Simulation summary

RbAu3S2 (P-3m1); r2SCAN+rVV10; shear modulus 7.4 GPa; Young's modulus 19.8 GPa; Poisson ratio 0.34; density 7.77 g/cm³; hydrostatic bulk modulus 19.6 GPa; universal anisotropy index 0.85
Mn₂AgTl₃Br₉ (P3̄m1); r2SCAN+U+rVV10; site moments (Ag) -0.15 μB; site moments (Mn) 4.36 μB
CaFe₂HP₃O₁₂ (P2₁/c); HSE06; sizes of the largest moments within atomic spheres (Fe) 4.07 μB
AgZrB₂O₆ (C2/c); r2SCAN; gap slope with pressure -1.7 meV/GPa; calculated gap slope with log volume 0.22 eV; calculated least direct gap slope with log volume -0.08 eV; log moment slope with log volume 0.11; hydrostatic bulk modulus 130 GPa
PoS₂ (C2/m); r2SCAN+rVV10; nearest neighbours (S–S) 2.09 Å; nearest neighbours (Po–S) 2.78 Å
Pb₂RaBrF₅ (P4/nmm); HSE06; calculated least direct gap 4.42 eV; calculated band gap with spin-orbit coupling 3.91 eV; calculated least direct gap with spin-orbit coupling 4.08 eV
MnZnTeSe (R3m); r2SCAN+rVV10; field gradient Vzz (Zn) 0.085 ×10²¹ V/m²; field gradient's asymmetry (Zn) 0.20; quadrupole coupling size (Zn) 0.252 MHz; highest NQR line (Zn) 0.075 MHz; field gradient Vzz (Mn) 1.00 ×10²¹ V/m²; field gradient's asymmetry (Mn) 0.23
Ag₂SrBSe₄ (I222); r2SCAN; formation energy -0.7 eV/atom
ReY₆O₁₂ (R3̄); r2SCAN; Curie Weiss temperature 0.30 K
BaPtAl2 (R-3m); r2SCAN; magnetic moment 0.2 μB/atom
Ti4C3 (C2/m); r2SCAN; elastic constant (C46) -10.9 GPa
Na₄Se₃S (P3m1); r2SCAN; energy above hull 6 meV/atom; cohesive energy 2.85 eV/atom; density 3.07 g/cm³
SbPSe₃ (Pnma); r2SCAN+rVV10; field gradient Vzz (Sb) -20.7 ×10²¹ V/m²; field gradient's asymmetry (Sb) 0.16; quadrupole coupling size (Sb) 272 MHz; highest NQR line (Sb) 81.1 MHz; field gradient Vzz (P) -1.80 ×10²¹ V/m²; field gradient's asymmetry (P) 0.05
WHfB₂ (Amm2); r2SCAN; volume 11 Å³/atom
KFeCl2F (P4/mmm); r2SCAN+U; distance to the next valence band of its spin 1.14 eV
AlBS₃ (Cmc2₁); r2SCAN + spin-orbit coupling; r2SCAN gap with the coupling 2.56 eV